| compound | symmetry | case | functional | remark | result |
|---|---|---|---|---|---|
| ScZrN₂ (scandium zirconium nitride) | P4/mmm | -1% [110] uniaxial strain | optPBE-vdW | without LO-TO splitting | highest zone-center phonon frequency 512 cm⁻¹ |
| CoRhAs2 | Pmn21 | - | PBEsol | - | bulk modulus 176 GPa |